DFT results

Crystal & Space group & System & Functional & Result & lab value \\
\hline
Ir$_2$Cu & Fm$\bar{3}$m & - & GGA-PBEsol & density 16.71 g/cm3; average nearest-neighbour interatomic distance 2.436 Å; unit-cell edge length a 5.625 Å; average of the 6 shortest interatomic distances from the Ir site 2.561 Å & - \\
cubic strontium fluoride & - & (001) in-plane biaxial strain of -2.25% & GGA-PBEsol & density 4.472 g/cm3; average nearest-neighbour interatomic distance 2.475 Å; shortest center-to-vertex distance in the F coordination polyhedron 2.475 Å; longest F–X distance (X = first-shell neighbor) 2.475 Å; perpendicular strain ε$_⊥$ along the (001) normal 1.779 % & unstrained SrF2 (fluorite, Fm-3m): density = 4.24 g/cm³ \\
rock-salt germanium selenide & - & - & GGA-PBEsol & density 5.874 g/cm3; average nearest-neighbour interatomic distance 2.778 Å; unit-cell edge length a 5.555 Å; average of the 6 shortest interatomic distances from the Se site 2.778 Å & a = 5.73 Å (high-temperature cubic B1); GeSe (Pnma): density = 5.6 g/cm³ \\
WC-type MoN & P-6m2 & - & r2SCAN+D3(BJ) & density 9.114 g/cm3; average nearest-neighbour interatomic distance 2.175 Å; unit-cell edge length a 2.855 Å; unit-cell parameter c 2.838 Å; minimum Mo–neighbor distance d$_{min}$ 2.175 Å & a = 2.86, c = 2.8 Å (Bh (WC type)); MoN (hexagonal): density = 9.18 g/cm³ (theoretical (full) density) \\
IrPdNi2Si2Ge2 & Pm & - & GGA-PBEsol & density 9.295 g/cm3; average nearest-neighbour interatomic distance 2.349 Å; unit-cell edge length a 5.328 Å; cell length b 3.457 Å; unit-cell parameter c 5.989 Å; lattice angle β of the conventional cell 90.15 ° & - \\
K2VCS & P-6m2 & - & GGA-PBE & density 2.489 g/cm3; average nearest-neighbour interatomic distance 2.579 Å; unit-cell edge length a 3.506 Å; unit-cell parameter c 10.86 Å; average of the 4 shortest interatomic distances from the K site 3.033 Å & - \\
TaMo$_2$CN$_2$ & Amm2 & - & GGA-PBE & density 10.85 g/cm3; average nearest-neighbour interatomic distance 2.201 Å; unit-cell edge length a 2.839 Å; cell length b 8.771 Å; unit-cell parameter c 5.072 Å; average of the 6 shortest interatomic distances from the Mo site 2.205 Å & - \\
MgZnH$_3$F & Amm2 & - & GGA-PBEsol & density 3.139 g/cm3; average nearest-neighbour interatomic distance 1.830 Å; unit-cell edge length a 2.878 Å; cell length b 6.301 Å; unit-cell parameter c 6.516 Å; average distance from the Zn site to its first coordination shell 1.706 Å & - \\
Nb$_2$AsP & P$\bar{6}$m2 & - & GGA-PBEsol & density 7.418 g/cm3; average nearest-neighbour interatomic distance 2.545 Å; unit-cell edge length a 3.330 Å; unit-cell parameter c 6.798 Å; average of the 6 shortest interatomic distances from the Nb site 2.567 Å & - \\
TaNbSi$_2$ & R$\bar{3}$m & - & r²SCAN & density 8.099 g/cm3; average nearest-neighbour interatomic distance 2.565 Å; unit-cell edge length a 3.632 Å; unit-cell parameter c 17.77 Å; average of the 6 shortest interatomic distances from the Nb site 2.571 Å & - \\
TaNbAs2 & Pmm2 & - & r²SCAN & density 10.05 g/cm3; average nearest-neighbour interatomic distance 2.623 Å; unit-cell edge length a 3.420 Å; cell length b 3.455 Å; unit-cell parameter c 11.84 Å; average of the 6 shortest interatomic distances from the As site 2.623 Å & - \\
Ge$_5$C$_3$ & Pm & - & GGA-PBEsol & density 5.837 g/cm3; average nearest-neighbour interatomic distance 2.039 Å; unit-cell edge length a 5.639 Å; cell length b 3.353 Å; unit-cell parameter c 6.007 Å; lattice angle β of the conventional cell 90.15 ° & - \\